| Compound | Space group | System | Method | Remark | Result |
|---|---|---|---|---|---|
| amorphous InGaZnO4 of low density (5.53 g/cm³) | - | O atom (bonded to 3 In and 1 Zn at 1.98 to 2.27 Å), defect-free, quenched sample 5 | r²SCAN | such values missed their lab check; a learned potential made the glass; the sign means little, as η is near 1 | C_Q(¹⁷O) 2.06 MHz; quadrupolar asymmetry parameter ηQ 0.92 |
| In-Ga-O in the amorphous phase (In:Ga at. ratio 1:2) | - | Ga atom (bonded to 5 O; 2.93 Å from the defect) at interstitial H (charge -1; as a hydroxyl; nearest metals Ga at 2.3 Å, Ga at 2.5 Å, In at 2.7 Å, Ga at 2.9 Å and In at 3.1 Å) | r²SCAN | not checked against measurements; a learned potential made the glass; metals trap two of the electrons, and in HSE06 such forms are almost never as stable as charge +1; without the cell's charged background, about 0.2 eV higher per unit of positive charge; with the core hole its sign may differ | initial-state Ga 1s core-level binding energy shift relative to the Ga average in the defect-free film -0.31 eV; initial-state gallium 1s core-electron binding energy minus that of the same atom without the defect 0.00 eV |
| 4H-silicon carbide | - | cadmium at the silicon position, 4H polytype, hexagonal (h) Si site, charge -2, no free-carrier scattering, 1e20 defects/cm³ | PBEsol (partly with r2SCAN force constants) + T-matrix and Boltzmann transport | the same calculation in r2SCAN missed its lab check on dopants that give free carriers; the defect's scattering is probably a little low; from a small supercell, whose images affect the defect strongly | κ_lat perpendicular to c at 300 K 159 W/(m K); lattice thermal conductivity along the c axis at 300 K 139 W/(m K) |
| Mo(100) slab, initially bare, with F surface coverage of 15.2 atoms per square nanometre | - | reaction F(g) → F(surface), 0.79 nm² cell | rev-vdW-DF2//r2SCAN+rVV10 | r2SCAN+rVV10 missed its lab check; r2SCAN+rVV10's magnetism here may be an artefact | avg. reaction energy, zero to current coverage -5.14 eV |
| Si(110) covered by a monolayer of hydrogen (one atom bound to each uppermost Si) | - | reaction Si-H* + SiH3Cl → Si-SiH3* + HCl, 1.25 nm² cell | rev-vdW-DF2//r2SCAN+rVV10 | r2SCAN+rVV10 missed its lab check on barriers | activation energy from the adsorbed state 2.13 eV; ETS relative to the separated reactants 1.92 eV |
| gaseous TeO2F | - | name: fluorodioxotellurium | ωB97X-D3(BJ) | - | Te Hirshfeld charge 0.77 e; lowest O Hirshfeld atomic charge -0.40 e; most positive Hirshfeld charge on a single O atom -0.16 e; F Hirshfeld charge -0.22 e; Hirshfeld spin density on Te 0.04; minimum stockholder (Hirshfeld) spin population at an individual O atom 0.06 |
| amorphous Si3N4 with 4.3 NH2 and 4.3 NH per nm² | - | reaction C6H5S* + H* → PhSH at a full inhibitor layer of benzenethiol (bound by PhSH + NH2* → C6H5S* + NH3; 3.4 per nm²), 1.16 nm² cell | optB88-vdW//r2SCAN+rVV10 | r2SCAN+rVV10 missed its lab check on layers' densities and losses; its edge-sharing tetrahedra may be unusually reactive; one patch of a glass that a learned potential made; the slab has a lower form | E_rxn, adsorbed final state 2.79 eV; reaction energy including product desorption 3.80 eV; gaseous product desorption energy 1.01 eV |
| monoclinic zirconium oxide | - | yttrium at the zirconium position, charge -1 | r²SCAN | - | Zr Bader charge averaged over 5 atoms located 3.5 Å from the center of the defect 2.65 e; Q_Zr (Bader, single atom at r = 3.6 Å from the defect centre) 2.65 e; Q_O (Bader, single atom at r = 3.6 Å from the defect centre) -1.30 e; Q_Zr (Bader, single atom at r = 3.9 Å from the defect centre) 2.65 e; Q_Zr (Bader, single atom at r = 4.0 Å from the defect centre) 2.65 e |
| gaseous triethoxoaluminium (Al(OEt)3) | - | C atom (bonded to 2 H, O and C; one of 3 alike), isolated molecule | RPBE ΔSCF on r2SCAN+rVV10 geometries | its lab check passed, but lacked some of these elements | C 1s CEBE (vs. vacuum, calibrated to one measured line) 291.92 eV; ΔBE(C 1s) vs. gas-phase CH4 (reference C bonded to 4 H) 1.08 eV |
| purple gold (100) | Fm-3m, #225 | fluorite-type structure, 18.0 Å slab, with a stepped cut in a cell of 4.25 × 8.49 Å, for the Al atom 1.09 Å below the outermost atom | r²SCAN | - | QTAIM atomic charge 1.26 e; shortest Al-Au interatomic distance 2.595 angstrom |
| a single Cu adatom on two layers of pseudomorphic Pt on Ir(111) | - | - | r2SCAN+rVV10 | the added element's arrangement is assumed | shortest adatom–Pt bond length at the global-minimum site 2.48 angstrom; perpendicular height over the clean surface's highest atom, in the most favorable site 1.91 angstrom; Bader charge at the preferred adsorption site 0.41 e; unsigned Hirshfeld spin moment of the adatom in its ground-state adsorption site 0.00 Bohr magnetons; E_hcp − E_fcc 0.044 eV |
| samarium-doped ZrO2, monoclinic P21/c polymorph, 18.8% cation-site substitution, 4.69% of O sites vacant as compensation | - | stress-free, one quasi-random Zr26Sm6O61 cell | r2SCAN+rVV10 | not checked against measurements | smallest pseudocubic lattice constant 5.229 angstrom; intermediate pseudocubic lattice parameter 5.251 angstrom; maximum pseudocubic lattice parameter 5.362 angstrom |
| In-Zn-O in the amorphous phase (In:Zn at. ratio 1:5) | - | H atom (of a hydroxyl; nearest O at 0.977 and 2.88 Å; its O has Zn at 2.01 Å (which has 4 O), Zn at 2.03 Å (4 O), Zn at 2.10 Å (4 O)) at interstitial H (charge -1; as a hydroxyl; nearest metals In at 2.3 Å, Zn at 2.4 Å, Zn at 2.5 Å, Zn at 2.5 Å and Zn at 2.6 Å) | r²SCAN | such values missed their lab check, which had only other elements; a learned potential made the glass; metals trap two of the electrons, and in HSE06 such forms are almost never as stable as charge +1 | nuclear quadrupole coupling constant C_Q of ²H 0.262 MHz; quadrupolar asymmetry parameter ηQ 0.04 |
| aluminum antimonide | - | hydrogen interstitial, charge -1 | GGA-PBEsol | - | d_H–Al (2 nearest Al) 1.86 angstrom; radial force constant kr between H and each of its 2 nearest Al neighbours 1.7 eV/Å²; hydrogen–aluminum separation for the 3rd to 4th closest neighbouring aluminum atoms 2.98 angstrom; spring constant for stretching between hydrogen and the 3rd to 4th closest aluminum atoms -0.2 eV/Å²; distance between H and its nearest Sb neighbour 2.99 angstrom; bond-stretching force constant k between H and its nearest Sb neighbor 1.1 eV/Å² |
| non-crystalline In–Ga–Zn oxide with [In]:[Ga]:[Zn] = 1:3:6 | - | O atom (bonded to 4 Zn; 3.16 Å from the defect) at an O vacancy holding one H (charge -1; as H on metal; the missing O was bonded to 1 Ga and 3 Zn; nearest metals Ga at 1.8 Å, Zn at 1.9 Å, Zn at 2.2 Å, Zn at 2.6 Å and Zn at 3.3 Å) | HSE06 on r2SCAN geometries | such values missed their lab check; a learned potential made the glass; metals trap two of the electrons, and in HSE06 such forms are almost never as stable as charge +1; the sign means little, as η is near 1 | C_Q(¹⁷O) 2.20 MHz |
| gallium(III) arsenide | F-43m, #216 | substitutional Fe on the Ga site at the As-core 90° Shockley partial, Burgers vector 1/6⟨112⟩, line along ⟨110⟩, glide plane (111), core structure: glide set, with the double-period reconstruction, one defect per 16.0 Å of line | r²SCAN | - | shortest interatomic distance to Fe at the core in charge state -1 2.45 angstrom; q_Löwdin(Fe) at the dislocation core, defect charge q = -1 0.95 e; Hirshfeld moment on the Fe atom at the dislocation core (q = -1) 3.33 Bohr magnetons; separation between the most favourable binding site and the centre of the dislocation core in charge state -1 0.7 angstrom; excess Voronoi volume, in the undecorated dislocation core, of the lowest-energy site for defect charge -1 3.0 % |
| solid Al(C4H11N)(Me)Cl2 (C4H11N has SMILES CC(C)(C)N) | - | molecular crystal, space group P212121, 4 formula units per primitive cell | rev-vdW-DF2 | this method missed its lab check on differences between like compounds; probably too high, as the crystal has no thermal expansion or disorder | S_gas − S_solid at 298 K and 1 bar 211 J/(mol K) |
| BuOH adsorbed on amorphous Al2O3 with 7.2 OH per nm² | - | coverage 0.90 per nm², intact | r2SCAN+rVV10 | not checked against measurements; one small patch, and a learned potential made the glass; the surface is metastable, as it has a lower form | adsorption energy (negative if bound) -1.32 eV |
| freestanding HfO2 membrane with (011) faces and 8 cation layers, derived from the monoclinic P21/c polymorph | - | with 1 × (O replaced by NH) on each face per 37 Å² cell | LDA on r2SCAN+rVV10 geometries | not checked against measurements; sensitive to the arrangement of H | magnitude of the vacuum-level step across the film 0.00 eV |
| surface reaction NH3_ads + I_ads → NH2_ads + HI_ads on Al-terminated θ-CuAl2(001) | - | - | harmonic transition-state theory on RPBE//rev-vdW-DF2 | the barrier may be too low, as DFT didn't follow the whole path | log10 of the reverse reaction rate per site in s⁻¹ at unit coverages and 300 °C 9.2 |
| the reaction 3 AlH3(N(CH3)3)(g) + Ni(CH2CHCH2)2(g) → NiAl3(s) + 3 N(CH3)3(g) + 2 CH3CHCH2(g) + 7/2 H2(g) | - | - | rev-vdW-DF2 | this method missed its lab check, putting depositions too far uphill | reaction energy from total electronic energies -3.26 eV; free energy of reaction, ΔGr, at 200 °C and a partial pressure of 1 bar for each gas -6.00 eV; free energy of reaction, ΔGr, at 300 °C and a partial pressure of 1 bar for each gas -6.57 eV; free energy of reaction, ΔGr, at 400 °C and a partial pressure of 1 bar for each gas -7.14 eV |
| Sm-doped tetragonal (P42/nmc) Hf0.5Zr0.5O2 with Sm on 18.8% of cation sites and compensating vacancies on 4.69% of O sites | - | stress-free, one quasi-random Hf13Zr13Sm6O61 cell | r2SCAN+rVV10 | the tetragonal cell is distorted, and is tetragonal only on average; nearer to cubic than to tetragonal | average volume per cation 34.33 Å^3 |
| cyclic adsorbate cyclo[C(CHCH3)CHCHCHCH] on a Ru(10-11) slab | - | - | optB88-vdW//rev-vdW-DF2 | the same calculation in rev-vdW-DF2 missed its lab check | adsorption energy E_ads (negative = bound) -3.73 eV; reaction energy of formation from gaseous CH4 and gaseous H2 4.49 eV |
| amorphous SiO2 surface with an OH density of 4.1 nm⁻² | - | reaction O-H* + Al(iBu)3 → O-Al(iBu)2* + isobutane (Al(iBu)3 = triisobutylaluminium), 1.45 nm² cell, gas at 10 Pa | transition-state theory on ωB97M-V//r2SCAN+rVV10 | r2SCAN+rVV10 missed its lab check on sticking probabilities; one patch of a glass that a learned potential made; the reference surface relaxed to a lower form; the slab has a lower form | log10(k_rev/s⁻¹) at 250 °C -6.3; log10 of the reactive sticking probability at 250 °C 0.0 |
| (111)-oriented polar orthorhombic Hf0.5Zr0.5O2 (space group Pca2_1) between short-circuited molybdenum-terminated MoN(0001) electrodes | - | 6 cation planes thick, ordered alloy, NiAs-type MoN strained to fit the film, abrupt single-domain model, polarization counted from cubic fluorite | RPBE on r2SCAN+rVV10 geometries | the same calculation in HSE06 missed its lab check; the electrode is strained by up to 5.4% | EC − EF at the interface that the polarisation points away from 1.28 eV; conduction-band offset from the electrode Fermi level (P toward the interface) 1.03 eV; hole injection barrier at the electrode from which the polarization points away 2.85 eV; hole SBH at the interface on the head side of the polarization vector 3.10 eV |
| monoclinic (P21/c) ZrO2 with Ce on 6.25% of the cation sites | - | clamped to the polar phase's (001) plane at -1% biaxial strain, in its own lowest orientation, one quasi-random Zr30Ce2O64 cell | r²SCAN | not checked against measurements | smallest pseudocubic lattice constant 5.047 angstrom; intermediate pseudocubic lattice parameter 5.252 angstrom; maximum pseudocubic lattice parameter 5.380 angstrom |
| gaseous Ti(NiPr2)4 | - | - | PBE0-D3(BJ) | - | dipole moment μ 0.09 D; highest occupied molecular orbital (HOMO) energy -5.56 eV; calculated HOMO–LUMO gap 4.90 eV; E_ZPVE 2057.2 kJ/mol; standard molar entropy at 298 K 912 J/(mol K); harmonic vibrational frequency of the most intense IR band 3120 1/cm |
| reaction cyclo[CH2CH2CH2CH2CH2CH]* → cyclo[CH2CH2CH2CH2CHCH]* + H* on Al-terminated γ-TiAl(110) | - | - | harmonic transition-state theory on RPBE//rev-vdW-DF2 | - | log10 of the forward rate constant in s⁻¹ at 200 °C 0.7; log10 of the forward rate constant in s⁻¹ at 300 °C 2.9; log10 of the forward rate constant in s⁻¹ at 400 °C 4.4; log10 of the reverse reaction rate per site in s⁻¹ at unit coverages and 300 °C 1.2 |
| N dopant at the O site of amorphous Ga-Zn-O with cation ratio Ga:Zn = 1:1 | - | at an O site originally bonded to Ga at 1.80 Å, Zn at 1.85 Å, Zn at 1.96 Å | HSE06 (relaxed in HSE06) | a learned potential made the glass; not checked against measurements, and a related check on crystals missed; the RPA puts such levels lower in energy; one site in one model | E_CBM - E(−1/+1) 1.27 eV |
| gas-phase reaction SnCl2 + H2O → SnCl(OH) + HCl | - | - | ωB97M(2)//PBE0-D3(BJ) | not checked against measurements | reaction enthalpy change, ΔH_rxn (298 K) 47.7 kJ/mol |
| the gas-phase reaction YCl3(CO) → YCl3 + CO | - | - | PBE0-D3(BJ) | not checked against measurements | DH_298 (bond dissociation enthalpy) 59.2 kJ/mol; reaction entropy at 298 K and 1 bar 127 J/(mol K) |
| solid W(C13H28N3)(NtBu)2Cl (C13H28N3 has SMILES CC(C)N=C([N-]C(C)C)N(C(C)C)C(C)C) | - | molecular crystal, space group P-1, 2 formula units per primitive cell | r2SCAN-D4//rev-vdW-DF2 | the same calculation in rev-vdW-DF2 missed its lab check on differences between like compounds | sublimation energy at 0 K without ZPE 121.7 kJ/mol; enthalpy of sublimation at 298 K, estimated as the static sublimation energy minus 2RT 116.7 kJ/mol; D4 dispersion correction to the static sublimation energy 85.1 kJ/mol |